Calculations on monoclinic Ge1 Si5 [C2/m] (-1.5% [010] uniaxial strain) with GFN1-xTB (tight binding) yield an energy relative to the unstrained cell of 1.903 meV/atom and a uniaxial stress, positive in tension of -1.857 GPa.
Calculations on α-cristobalite SiO2 [P41212] (-1.5% uniaxial strain along [001]) with optB88-vdW yield a lowest optical phonon at the zone centre (negative if imaginary) of 72.83 cm⁻¹.
With PBE, we obtain for rhombohedral ordered AgCl0.5Br0.5 [R-3m] (ε_biax = +3% in the (0001) plane) a strain normal to the (0001) plane of -4.358 %.
Calculations on monoclinic Cd3 Ga2 O8 Sn1 [Cm] with SevenNet-0 (machine-learned potential) yield a lowest optical phonon at the zone centre (negative if imaginary) of 34.31 cm⁻¹.
With B3LYP, we obtain for Cs3BrI2 [I4/mmm] (-2.25% biaxial strain in the (001) plane) a calculated smallest direct gap of 5.407 eV.
With PBEsol, we obtain for hexagonal Ag2 Al3 Y1 [P6/mmm] (fixed YNi2Al3 cell) a density of states within about 0.4 eV of the Fermi level of 0.363 states/eV per atom.
With r²SCAN, we obtain for monoclinic Ge1 O6 Te2 [P21/c] a mean distance from the Te site to its 3 nearest neighbours of 1.890 Å.
With r²SCAN, we obtain for wurtzite BN (remark: doubtful: it includes the strain energy of another functional's geometry) an energy relative to the P63/mmc structure of 90.11 meV/atom.